DFT results

1. Na–S pair (neutral atoms, isolated), lowest unrestricted SCF solution located: scalar-relativistic r2SCAN N_α − N_β at R = 0.125 Å 3, N_α − N_β at R = 0.15 Å 3, N_α − N_β at R = 0.2 Å 1, N_α − N_β at R = 0.25 Å 3, N_α − N_β at R = 0.3 Å 3, N_α − N_β at R = 0.35 Å 3
2. bare Ir(111), Si atom (in SiH; bonded to H, and to 3 Ir of the surface) of reacted SiH2 (split into SiH (on Ir) and H (on Ir)), coverage 0.98 per nm²: PBEsol ΔSCF on r2SCAN+rVV10 geometries (remark: its lab check passed, but had no case like this; other products may be lower) Si 2p3/2 binding energy (referenced to the Fermi level, calibrated to one measured line) 99.60 eV
3. α-quartz silicon dioxide (#154), (C(O) + Al(Si)) complex, defect charge of +3: r²SCAN (remark: such values missed their lab check) initial-state ΔE_B(O 1s), defective minus perfect crystal, for a single atom 3.5 Å from the defect centre (lower signed value of 2 site types there) 3.86 eV, initial-state O 1s core-level shift (CLS, binding-energy scale) from pristine bulk for one atom in the shell 3.5 Å from the defect center, higher in value of the shell's 2 site classes 4.13 eV, initial-state O 1s core-level binding energy shift relative to the pristine crystal for an atom 3.6 Å from the defect center 2.78 eV, initial-state ΔE_B(O 1s), defective minus perfect crystal, for a single atom 3.9 Å from the defect centre (lower signed value of 2 site types there) 1.88 eV, initial-state O 1s core-level shift (CLS, binding-energy scale) from pristine bulk for one atom in the shell 3.9 Å from the defect center, higher in value of the shell's 2 site classes 3.34 eV, initial-state O 1s core-level binding energy shift relative to the pristine crystal for an atom 4.2 Å from the defect center 3.94 eV
4. amorphous InGaZnO4 of low density (5.53 g/cm³), Zn atom (bonded to 4 O; 3.50 Å from the defect) at an O vacancy holding one H (charge -1; as H on metal; the missing O was bonded to 2 In and 1 Ga; nearest metals Ga at 2.0 Å, In at 2.6 Å, In at 2.9 Å, Ga at 2.9 Å and Zn at 3.3 Å): r²SCAN (remark: such values missed their lab check; a learned potential made the glass; metals trap two of the electrons, and in HSE06 such forms are almost never as stable as charge +1; the sign means little, as η is near 1) C_Q(⁶⁷Zn) 14.4 MHz, quadrupole asymmetry parameter η 0.94
5. amorphous hydrogenated silicon carbonitride (a-SiCN:H) containing 39 at.% hydrogen (Si36N22C28H54 model), reaction Si-H + HBr → Si-Br + H2 of one molecule with one Si-H bond, at one 1.5 Å bond picked for a low transition state, with the attacked Si bonded to 1 H, 1 N and 2 C, and the leaving H to 1 Si, in the product: r2SCAN+rVV10 (remark: the glass is a bond-switching model) attacked-Si Bader charge 2.82 e, net atomic charge of the molecule's Br from Bader analysis -0.71 e
6. BCl2 on B-precovered Mo(321) (23.4 B/nm²), supercell area of 1.11 nm²: rev-vdW-DF2 (remark: this method missed its lab check on clean surfaces; the layer has a lower arrangement that the search missed) formation energy (gas-phase references: HCl, BH3, H2) -2.88 eV
7. stack of SiO2 on Si3N4, interface (1): TASK (remark: one small model of the interface; the same calculation in HSE06 missed its lab check) valence band offset, E_V(a-Si3N4) − E_V(a-SiO2) 2.35 eV, conduction band offset (CBO) of amorphous SiO2 relative to amorphous Si3N4, positive if the SiO2 CBM is higher 1.64 eV
8. the gas-phase dissociation CH2FCH=CH2 → CH2FCCH2 + H, parent molecule: 3-fluoropropene: PBE0-D3(BJ)//ωB97X-D3(BJ) (remark: not checked against measurements) dissociation energy at 0 K 4.47 eV